Calculated properties

According to r2SCAN+rVV10, In4 S5 (C2/m) has a volume of 22.3 Å³/atom.